Simulation summary

ωB97M-V/C-PCM//B3LYP-D4 gives the cleavage of the Si–O bond by H3PO4 in water for the Si(OSiH3)2(OH)-OSiH3 cluster model of SiO2 (3 further explicit waters, etchant at 1 mol/L, associative path) (remark: this method missed its lab check; in ωB97M-V/SMD it lies below a neighboring minimum, so is no barrier from that side) a free energy of activation from the separated reactants to the first transition state at 25 °C (Si–O bond formation with 2 hydrogen transfers) of 74.9 kJ/mol. LAK on r2SCAN geometries gives an O atom (bonded to 1 In and 1 Ga; to 2 In and 1 Ga without the defect; 1.73 Å from the defect) at interstitial H (charge -1; as a hydroxyl; nearest metals Zn at 2.5 Å, In at 2.7 Å, In at 2.7 Å, Ga at 2.9 Å and Ga at 3.6 Å) in low-density amorphous InGaZnO4 (4.75 g/cm³) (remark: such values missed their lab check; a learned potential made the glass; it may ionize in a larger cell; metals trap two of the electrons, and in HSE06 such forms are almost never as stable as charge +1) an oxygen-17 quadrupolar coupling C_Q of -5.63 MHz. B3LYP-D4/C-PCM with no outer waters predicts that aqueous-phase [IrCl5(H2O)]− (octahedral, doublet) has a highest harmonic frequency of 3752 1/cm. PBEsol at r2SCAN's lattice predicts that the (F_i + N_O) complex in low quartz (silicon(IV) oxide) (charge 0, C1 symmetry) has a N-F bond distance at the defect site of 1.429 Å.